DFT results

## low quartz (silicon dioxide), Si-site vacancy, charge -4, atom: O with 1 Si at 1.54 Å, 1.7 Å from the defect
HSE06 ΔSCF on r2SCAN geometries results
remark: such values missed their lab check; an unsure alignment
O 1s core-electron binding energy shift (ΔCEBE) relative to the pristine lattice: -6.80 eV

## low-density amorphous InGaZnO4 (5.53 g/cm³), O atom (neighbours Ga at 1.86 Å (which has 4 O), Zn at 2.03 Å (4 O), In at 2.14 Å (5 O), In at 2.38 Å (5 O); 2.5 Å from the defect) at interstitial H (charge -1; as H on metal; nearest metals In at 1.8 Å, In at 2.0 Å, In at 3.3 Å, Zn at 3.4 Å and Ga at 3.4 Å)
LAK ΔSCF on r2SCAN geometries results
remark: not checked against measurements; a learned potential made the glass; usually not the lowest form at this charge; without the cell's charged background, about 0.2 eV higher per unit of positive charge
O 1s core-level shift (CLS) from the mean O binding energy in the pristine film: -0.08 eV